Calculated properties

CsScHf3N5 [C2/m]; r2SCAN+rVV10; bulk modulus K 49 GPa
NiAlO(AsO4) [P-1, #2]; r2SCAN+U; bulk modulus K 142 GPa
TiReB3 [Cmcm, #63]; DFT (PBEsol); bulk modulus K 314 GPa
Nb5WOs2 [R-3m, #166]; r2SCAN meta-GGA; bulk modulus K 249 GPa